First-principles data

Crystal & Symmetry & System & Method & E$_{vac}$ − E$_{F}$ [eV] \\
\hline
PtAg & No. 59 & (010) surface plane, 7.1 Å film & DFT (PBEsol) & 5.2 \\